1. orthorhombic Y$_{3}$Al$_{2}$Ge$_{2}$ (Immm): r2SCAN stiffness coefficient c$_{44}$ 53.0 GPa, stiffness coefficient c$_{55}$ 57.7 GPa, stiffness coefficient c$_{66}$ 77.2 GPa
2. monoclinic Ca$_{6}$Ni$_{5}$O$_{15}$ (P2$_{1}$): r2SCAN+U stiffness coefficient c$_{44}$ 46.2 GPa, stiffness coefficient c$_{55}$ 84.5 GPa, stiffness coefficient c$_{66}$ 61.0 GPa, stiffness coefficient c$_{15}$ -12.3 GPa, stiffness coefficient c$_{25}$ -0.2 GPa, stiffness coefficient c$_{35}$ -26.9 GPa
3. monoclinic C$_{6}$H$_{9}$NO$_{6}$ (Cc): r2SCAN+rVV10 stiffness coefficient c$_{46}$ 0.3 GPa
4. triclinic Pr$_{4}$V$_{5}$Si$_{4}$O$_{22}$ (P$\bar{1}$): r2SCAN+U stiffness coefficient c$_{11}$ 271 GPa, stiffness coefficient c$_{12}$ 119 GPa, stiffness coefficient c$_{13}$ 93.4 GPa, stiffness coefficient c$_{22}$ 251 GPa, stiffness coefficient c$_{23}$ 118 GPa, stiffness coefficient c$_{33}$ 318 GPa